Crystal & Space group & System & Functional & Remark & Result & observed \\
\hline
MgSiO$_{3}$ & C2/m & Cl replacing O (ClO) (site 2 of 3), 1/18 substitution & WC & - & calculated widest band gap in the vicinity of the Fermi level 3.837 eV; calculated E$_{gap}$ (HOMO-LUMO) 0.000 eV & undoped MgSiO3 (enstatite, Pbca): band gap 8.8 eV (300 K, normal-incidence specular reflectance) \\
ordered NiGe$_{0.5}$Si$_{0.5}$ & Pmn2$_{1}$ & (010) slab, slab thickness = 10.8 Å & LDA & doubtful: it includes the strain energy of another functional's geometry & surface energy per unit area 2.11 J/m^2 & - \\
Pb5S3Se2 & R-3m & - & PBEsol & - & E$_{f}$ -0.55 eV per atom & - \\
SnGe & P63mc & (11-20) surface, 4.3 Å film, hydrogen-capped & PBE+D3(BJ) & doubtful: it includes the strain energy of another functional's geometry & γ (relative to bulk and molecular H$_{2}$) 0.533 J/m^2 & - \\
Li$_{2}$AgCd & - & (110) slab, approximately 9 Å thick, with Cu on the outermost Ag sites & vdW-DF-C09 & - & electron work function 3.28 eV & - \\
Li$_{4}$AlTaO$_{6}$ & Amm2 & (010) slab, slab thickness = 15.5 Å & SevenNet-0 (machine-learned potential) & - & surface energy per unit area 0.47 J/m^2 & - \\
Zn$_{6}$S$_{2}$SeTe$_{3}$ & P3m1 & - & PBEsol & - & calculated widest band gap in the vicinity of the Fermi level 0.321 eV; calculated E$_{gap}$ (HOMO-LUMO) 0.321 eV & - \\
InBi & P4/nmm & (100) surface, 14.9 Å film & PBE & - & N(E) within ~0.2 eV of E$_{F}$ 0.437 states/eV per atom & - \\